Simulation summary

[HSE06+D3] GeI4 (I-42m), at a pressure of 6 GPa: average electron effective mass = 0.36 mₑ